{"formula": "CrTaS4", "sg": "P-6m2, #187", "case": "neutral vacancy on the sulfur sublattice (next to 3 Ta), 24-atom simulation cell", "xc": "rev-vdW-DF2", "average outward breathing displacement of the defect's nearest neighbours [Å]": -0.055, "maximum atomic displacement in the host lattice [Å]": 0.095}
{"formula": "rock-salt HfN(001)", "sg": "Fm-3m, #225", "case": "film thickness 6.8 Å", "xc": "GGA-PBE", "average DOS within approximately ±0.2 eV of the Fermi level [states/eV per atom]": 0.344}
{"formula": "RbBH4", "case": "(001)-oriented film, approximately 10 Å thick, indexed in the unit cell of the ordered structure", "xc": "HSE", "theoretical band gap [eV]": 6.72}
{"formula": "WMoN2", "sg": "P3m1", "xc": "GGA-PBEsol", "a-axis lattice constant [Å]": 2.902, "c-axis length [Å]": 6.316, "crystallographic density Dx [g cm⁻³]": 11.09, "average nearest-neighbor distance [Å]": 1.979, "min. internuclear distance [Å]": 1.974}
{"formula": "In3P2Sb", "sg": "Pm, #6", "xc": "PET-OMat-S (machine-learned potential)", "GH [GPa]": 26.19, "Young's modulus E in the Hill approximation [GPa]": 66.36, "Γ-point frequency of the computational cell's topmost phonon branch [cm^-1]": 299.6}
{"formula": "β-Ga2O3", "sg": "C2/m", "case": "(100) surface, 17.9 Å film", "xc": "GGA-PBEsol", "surface energy σ [J m⁻²]": 0.59}
{"formula": "SnSi2Ge3", "sg": "Cmc2_1, #36", "xc": "r²SCAN", "hole effective mass mh* harmonically averaged over directions [m_e]": 0.140, "ΔE_mix vs. P63mc SiGe and P63mc SnGe [meV atom⁻¹]": 10.37}
{"formula": "SrGeTeS6(11-20)", "sg": "P312, #149", "case": "film thickness 6.3 Å", "xc": "HSEsol", "remark": "doubtful: the cells may differ in a second way, such as a distortion that only some of them made, so their differences needn't come from the stated change", "ionization potential [eV]": 7.08}